First-principles data

Within r2SCAN+rVV10, Cs2Ni2RhS4 in Fmmm is found to have a DOS at the Fermi level of 0.23 per eV per atom.
Ca₂AuSi₂ in C2/m was studied in r²SCAN, where its DOS at the Fermi level equals 0.32 per eV per atom.
Within r²SCAN, Sr₂LaPd in P4/nmm is found to have a DOS at the Fermi level of 0.72 per eV per atom.
Within r²SCAN, YZr in Cmcm is found to have a DOS at the Fermi level of 1.01 per eV per atom.
Within r2SCAN+U, Ca2NiIO6 in P21/c is found to have a DOS at the Fermi level of 0.081 per eV per atom.
Within r²SCAN, Ni₄Rh in I4/m is found to have a DOS at the Fermi level of 1.13 per eV per atom.
Within r²SCAN, LaCuAs in P6₃/mmc is found to have a DOS at the Fermi level of 0.77 per eV per atom.
Within r²SCAN, WPtAu in P4/nmm is found to have a DOS at the Fermi level of 0.41 per eV per atom.
Ni₂CuAl in I4/mmm was studied in r²SCAN, where its DOS at the Fermi level equals 0.29 per eV per atom.
LaPt₄Sn₁₂ in Im3̄ was studied in r²SCAN, where its DOS at the Fermi level equals 0.51 per eV per atom.
Within r²SCAN, MnRuIrSn in F4̄3m is found to have a DOS at the Fermi level of 0.47 per eV per atom.
MoIr₃ in P6₃/mmc was studied in r²SCAN, where its DOS at the Fermi level equals 0.53 per eV per atom.